First-principles data

gaseous GeEt2, name: diethylgermanium / ωB97M-V//ωB97X-D3(BJ) / change in cation energy upon geometry optimization from the neutral structure -0.43 eV / ΔE_relax (anion, neutral geometry → anion geometry) -0.08 eV